Calculated properties

We ran DFT (r2SCAN) on Sr4RuO6 [R-3c] and found that its largest sphere-integrated spin magnetisation is 1.17 Bohr magnetons, its average spin splitting within 1 eV below the valence band maximum is 0.000 eV, its splitting between spin-up and spin-down bands averaged over the bottom 1 eV of empty states is 0.002 eV and its ΔE (lowest non-altermagnetic order minus lowest altermagnetic order) is 1.8 meV per magnetic atom.
When AgCoF<sub>6</sub> [P-1] is calculated with r2SCAN+U+rVV10, the largest sphere-integrated spin magnetisation is 2.97 Bohr magnetons.
When K4Re2OCl10 [I4/mmm] is calculated with r2SCAN+rVV10, the largest sphere-integrated spin magnetisation is 1.05 Bohr magnetons.
We ran DFT (r2SCAN) on YbIr<sub>3</sub>B<sub>2</sub> [P6/mmm] and found that its largest sphere-integrated spin magnetisation is 0.29 Bohr magnetons.